Simulation summary

rev-vdW-DF2 run on reaction Cu(dmap)* → Cu* + dmap* on Al/Cu-terminated θ-CuAl2(101), dmap: 1-dimethylamino-2-propoxide finished: stretched Cu-N bond length in the TS geometry (bond breaking) = 2.96 Å, magnitude of the imaginary vibrational wavenumber at the saddle point, slab kept rigid = 12 cm⁻¹, transition-state net Bader charge of the adsorbate = -1.94 e, E_ZPE(TS) − E_ZPE(IS) = -0.03 eV